First-principles data

DFT-r2SCAN predicts that andalusite (Al2SiO5) (external pressure of 4 GPa) has a conduction-band effective mass of 0.47 m0. PET-OMat-S (machine-learned potential) gives trigonal ordered Hg0.25Mg0.75Se0.75Te0.25 (P3m1) a ΔEf of -0.93 eV per atom. DFT-r2SCAN predicts that Si5Ge6C (P3m1) (+0.75% uniaxial strain along [0001]) has a mean lateral strain ε_lat of -0.125 %. SevenNet-0 (machine-learned potential) predicts that orthorhombic K2CuAgHf2Te6 (Amm2) has a ΔEf of -0.78 eV per atom.